Simulation summary

* (110) ordered Hf0.5Ti0.5N surface in P4/mmm, film thickness 4.4 Å: DFT (LDA) work function Φ 2.36 eV
* (110) Pd surface in Fm-3m, film thickness 5.5 Å: MEAM (force field) surface energy 1.73 J m⁻² [lab value: Pd (fcc, Fm-3m): mean surface energy 2.1 J/m²]
* GeSi3O8 in Immm, Sb substituting for Ge, 1 in 4: r2SCAN+D3(BJ) (remark: doubtful: it includes the strain energy of another functional's geometry) substitution energy 4.61 eV
* (001) Ca1 I2 surface in Pnnm, film thickness 4.5 Å: SevenNet-0 (machine-learned potential) surface energy 0.11 J m⁻²
* ordered Ta0.5Nb0.5C in P4/mmm: DFT (LDA) electronic density of states near the Fermi level (within about 0.4 eV) 0.334 states/eV per atom
* (010) ordered Sn0.5Ge0.5Te surface in Cm, film thickness 4.3 Å: DFT-HSE06 calculated band-gap energy 0.89 eV
* (110) F1 Hf1 N1 surface in F-43m, film thickness 16.3 Å: DFT-PBEsol surface energy 1.12 J m⁻²
* wurtzite InN in P63mc, (10-10) surface, 12.2 Å film: HSEsol calculated band-gap energy 0.84 eV [lab value: bulk InN (P63mc): band gap 0.7 eV (approximate)]